Computed values

Zr3Co2PtAl3 intermetallic [P-62m, hexagonal], (10-10) facet, film 6.0 angstroms in thickness by DFT-r2SCAN => work function φ 3.6 eV